Computed values

formula & space group & case & functional & near-Fermi-level density of states (DOS, window half-width ≈ 0.2 eV) [states/eV per atom] \\
\hline
monoclinic Au$_6$Ag$_5$Sn intermetallic & C2/m, #12 & (0 1 0) surface plane, 8.7 Å thin film & vdW-DF-C09 & 0.304 \\
Sc4Ru3Si & - & (110) film, about 9 Å thick (on the ordered crystal's own axes) & DFT-PBEsol & 0.811 \\
AgCu8 & R-3 & (10-11) surface, 15.1 Å film & DFT-PBEsol & 0.300 \\
rhombohedral Pd$_3$Sn$_4$ intermetallic & R-3m, #166 & - & DFT (r2SCAN) & 0.338 \\